Calculated properties

1. polar Pca2₁ phase of Hf$_{0.5}$Zr$_{0.5}$O$_{2}$ with 6.25 cat.% Al and compensating vacancies on 1.56% of O sites, ε$_{xx}$ = ε$_{yy}$ = +2% referred to the polar phase's (111) plane, this phase's own lowest-energy orientation, one SQS realization, Hf$_{15}$Zr$_{15}$Al$_{2}$O$_{63}$: DFT-r2SCAN (remark: not checked against measurements) minimum pseudocubic lattice parameter 5.075 angstrom, intermediate pseudocubic lattice parameter 5.083 angstrom, longest pseudocubic axis 5.292 angstrom
2. W (Im$\bar{3}$m, cubic), substitutional Li atom: LAK + defect scattering theory (remark: spin-orbit coupling would change it) Δρ$_{0}$/c in the dilute limit 15.6 μΩ cm per at.%